Computed values

Calculations on TlAgO2 (R-3m, no. 166) with r2SCAN+rVV10 yield a shear modulus of 16 GPa and a Young's modulus of 45 GPa.
Calculations on layered LiVO2 (R-3m) (double counting: following, kelvin: 600) with PBEsol+DMFT at 600 K, paramagnetic yield a paramagnetic DFT+DMFT gap of 0.5 eV, a DMFT long-time local moment along one axis in the paramagnetic state, maximum over sites of 1.9 μB and a largest DMFT instantaneous on-site magnetic moment (z component) of 2.13 μB.
Calculations on La4O4Se3 (C2/m, no. 12) with r2SCAN+D4 yield a net spin moment of 0.00 μ_B/atom.
Calculations on IrO2F2 (Fdd2, no. 43) with r2SCAN (remark: the magnetic order is undecided) yield a net spin moment of 0.00 μ_B/atom.
With r2SCAN+rVV10, we obtain for Sc8C3N2H4Cl2 (P2/m) (no spin) a volumetric mass density of 3.45 g/cc, a cohesive energy of the solid of 5.47 eV per atom and a DOS at the Fermi level of 0.065 per eV per atom.
In experiments on MnSe (NaCl type, Fm-3m), the band gap is 2.5 eV. With r2SCAN+rVV10, we obtain for NiAs-type manganese selenide a computed bandgap of 1.05 eV.
Calculations on Ag3Te4Cl (R3m, no. 160) with r2SCAN+rVV10 yield a volumetric mass density of 5.65 g/cc, an E_hull (compound itself excluded from the hull) of 77 meV atom⁻¹ and a cohesive energy of the solid of 2.73 eV per atom.
With r2SCAN+D4, we obtain for C2N2Se2 (P21212, no. 18) a formation energy per atom of 0.60 eV per atom.
Calculations on dinickel germanide (P-62m, no. 189) with r2SCAN yield a bulk modulus of 184 GPa.
With r2SCAN+rVV10, we obtain for BGGSe (P1, no. 1) (spin-unpolarized) a volume of 26.6 Å3/atom.
With r2SCAN+U, we obtain for Ag3V2F14 (C2/m, no. 12) a largest local moment of 0.45 μB, a μ_0M_s of 0.00 T and an energetic preference for ferromagnetism over the lowest-lying alternative ordering of -5.8 meV per magnetic atom.
Calculations on Mg2Mn2NiAs3 (P63/mmc, no. 194) with r2SCAN yield a volumetric mass density of 5.08 g/cc, a cohesive energy of the solid of 3.38 eV per atom and a DOS at the Fermi level of 0.33 per eV per atom.
With r2SCAN+rVV10, we obtain for Rb2Co2O5 (C2/m, no. 12) a volume of 15.2 Å3/atom.
Calculations on Rb2HgF4 (I4/mmm) with HSE06 yield a computed bandgap of 3.61 eV.
Calculations on AgPa(BO3)2 (R-3, no. 148) (start: r²SCAN) with G0W0@r2SCAN yield a smallest direct quasiparticle gap from G0W0 on top of r2SCAN of 5.61 eV and a direct QP gap minus fundamental QP gap (G_0W_0 from r2SCAN) of 0.12 eV.
Calculations on VCo5PdPt (Amm2, no. 38) with r2SCAN yield a computed bandgap of 0.00 eV.